Simulation summary

Q: What does r²SCAN give for a Co atom occupying a Si lattice site in hexagonal Ti5Si3 (pentatitanium trisilicide) in P6_3/mcm (1 in 12) (remark: doubtful)?
A: The energy of substitution is 2.21 eV.

Q: What does HSEsol give for tetragonal AlAgNiTi3 in I4/mmm (remark: doubtful: it includes the strain energy of another functional's geometry)?
A: The ΔH_mix relative to Ti3Ni2Al (P4/mmm) and Ti3Ag2Al (P4/mmm) is 93.69 meV/atom.

Q: What does MN15 give for monoclinic Ti2CdCaBa2Se8 in Pm?
A: The computed band-gap energy is 3.58 eV.

Task: estimate the GGA-PBEsol result for an Au atom occupying a Co lattice site in full-Heusler AlCo2Mn (1 in 16).
Answer: energy of substitution 0.75 eV